ordered CuGa1.5Al0.5 (P-4m2) by r2SCAN → colour CIELAB (L*) 82, colour CIELAB (a*) -7, colour CIELAB (b*) -11, colour CIELAB (C*) 13
HfVPt6 (P4/mmm) by r2SCAN → colour CIELAB (L*) 81, colour CIELAB (a*) -1, colour CIELAB (b*) -1, colour CIELAB (C*) 1
Hf5CuSb3 (P63/mcm) by r2SCAN → colour CIELAB (L*) 77, colour CIELAB (a*) -3, colour CIELAB (b*) 5, colour CIELAB (C*) 6
SrIrSi2 (Cmcm) by r2SCAN → colour CIELAB (L*) 72, colour CIELAB (a*) 0.00, colour CIELAB (b*) 2, colour CIELAB (C*) 2
Ca3MgZn4 (P4/mmm) by r2SCAN → colour CIELAB (L*) 83, colour CIELAB (a*) 5, colour CIELAB (b*) -2, colour CIELAB (C*) 5
Mg4Zn3 (P63/m) by r2SCAN → colour CIELAB (L*) 94, colour CIELAB (a*) 0.00, colour CIELAB (b*) -1, colour CIELAB (C*) 1
ScHfRh2 (P4/mmm) by r2SCAN → colour CIELAB (L*) 68, colour CIELAB (a*) 10, colour CIELAB (b*) 9, colour CIELAB (C*) 13
Ag6ZnAl (P4/mmm) by r2SCAN → colour CIELAB (L*) 90, colour CIELAB (a*) -5, colour CIELAB (b*) 7, colour CIELAB (C*) 8
V2CP MAX phase by r2SCAN → colour CIELAB (L*) 77, colour CIELAB (a*) -3, colour CIELAB (b*) 7, colour CIELAB (C*) 8
TiSe2 (R-3m) by r2SCAN+rVV10 → colour CIELAB (L*) 63, colour CIELAB (a*) 18, colour CIELAB (b*) 7, colour CIELAB (C*) 19
NdFe4Al8 (I4/mmm) by r2SCAN → colour CIELAB (L*) 75, colour CIELAB (a*) 4, colour CIELAB (b*) 1, colour CIELAB (C*) 4
Ba2Pt (Fm-3m) by r2SCAN → colour CIELAB (L*) 64, colour CIELAB (a*) 32, colour CIELAB (b*) 28, colour CIELAB (C*) 43
MnCuAu2 (Fm-3m) by r2SCAN → colour CIELAB (L*) 82, colour CIELAB (a*) 3, colour CIELAB (b*) 2, colour CIELAB (C*) 4
C14 PrOs2 by r2SCAN → colour CIELAB (L*) 83, colour CIELAB (a*) 1, colour CIELAB (b*) 3, colour CIELAB (C*) 3
Ca2NiAgN (P4/mmm) by r2SCAN → colour CIELAB (L*) 75, colour CIELAB (a*) 4, colour CIELAB (b*) 4, colour CIELAB (C*) 6
ScAlB4 (Pbam) by r2SCAN → colour CIELAB (L*) 73, colour CIELAB (a*) 2, colour CIELAB (b*) 2, colour CIELAB (C*) 3
Ni6ZnGa (P4/mmm) by r2SCAN → colour CIELAB (L*) 85, colour CIELAB (a*) -1, colour CIELAB (b*) 5, colour CIELAB (C*) 5
Sc5Pt4Ge6 (Immm) by r2SCAN → colour CIELAB (L*) 75, colour CIELAB (a*) 1, colour CIELAB (b*) 0.00, colour CIELAB (C*) 1
Ag2GaSn (P21/m) by r2SCAN → colour CIELAB (L*) 89, colour CIELAB (a*) 1, colour CIELAB (b*) 2, colour CIELAB (C*) 2
Na2LiAs2 (C2/m) by r2SCAN → colour CIELAB (L*) 54, colour CIELAB (a*) -7, colour CIELAB (b*) 3, colour CIELAB (C*) 7
CaB2C (P42/mbc) by r2SCAN → colour CIELAB (L*) 58, colour CIELAB (a*) 2, colour CIELAB (b*) 2, colour CIELAB (C*) 3
Ca3Ni7In2 (R-3m) by r2SCAN → colour CIELAB (L*) 79, colour CIELAB (a*) 0.00, colour CIELAB (b*) 10, colour CIELAB (C*) 10
CaNiAl3 (Pnma) by r2SCAN → colour CIELAB (L*) 77, colour CIELAB (a*) 2, colour CIELAB (b*) -2, colour CIELAB (C*) 3
NbPdPt (Imm2) by r2SCAN → colour CIELAB (L*) 78, colour CIELAB (a*) 0.00, colour CIELAB (b*) 1, colour CIELAB (C*) 1
Y4As3Te (P63/mmc) by r2SCAN+rVV10 → colour CIELAB (L*) 63, colour CIELAB (a*) -2, colour CIELAB (b*) -6, colour CIELAB (C*) 6
ScIrSb (F-43m) by r2SCAN → colour CIELAB (L*) 65, colour CIELAB (a*) -3, colour CIELAB (b*) -9, colour CIELAB (C*) 10
LuB2C (Pbam) by r2SCAN → colour CIELAB (L*) 67, colour CIELAB (a*) 6, colour CIELAB (b*) 10, colour CIELAB (C*) 12
SrPdAgAs2 (P4/nmm) by r2SCAN → colour CIELAB (L*) 67, colour CIELAB (a*) 15, colour CIELAB (b*) 13, colour CIELAB (C*) 20
ordered Hf2.5Ti0.5In (I4/mmm) by r2SCAN → colour CIELAB (L*) 79, colour CIELAB (a*) -2, colour CIELAB (b*) 6, colour CIELAB (C*) 6
Y5Sn2Si2 (Cmce) by r2SCAN → colour CIELAB (L*) 71, colour CIELAB (a*) 1, colour CIELAB (b*) 4, colour CIELAB (C*) 4
Au8GeSb2 (C2/m) by r2SCAN → colour CIELAB (L*) 89, colour CIELAB (a*) -1, colour CIELAB (b*) 3, colour CIELAB (C*) 3
ScFeRh2 (Fm-3m) by r2SCAN → colour CIELAB (L*) 78, colour CIELAB (a*) 2, colour CIELAB (b*) 1, colour CIELAB (C*) 2